PBE run on LiSi2BO6 [I-42d, no. 122] finished: magnetic moment per atom = 0.00 μB per atom
HSE06 run on MnBO3 [R-3, no. 148] finished: magnetic moment per atom = 0.20 μB per atom